Within PET-OMAD-S (machine-learned potential), MgAg2TeSe4 [Imma] (Imma order with 62% unlike pairs) is found to have an E_rel (reference: Imma ordering, 46% unlike pairs) of 23.38 meV atom⁻¹.